Within PBE0@PBE, a neutral O vacancy in alpha-cristobalite GeO2 (space group P41212) (24-atom cell) is found to have a calculated maximum gap around the Fermi energy of 6.011 eV and a calculated energy of the lowest unoccupied state relative to the highest occupied state of 6.011 eV. When undoped GeO2 (rutile, P42/mnm) is measured, the band gap is 4.6 eV.

Within HSE06, a Se dopant on a Cu site in stannite Cu<sub>2</sub>CdSiTe<sub>4</sub> (1 of 8 replaced) (remark: doubtful) is found to have a calculated maximum gap around the Fermi energy of 0.546 eV.